Q: What does the study of doping limits (r2SCAN, against HSE06's band edges) give for Rb2VPN4 [F-43m]?
A: The E_pin(p-type) − E_VBM is -0.24 eV.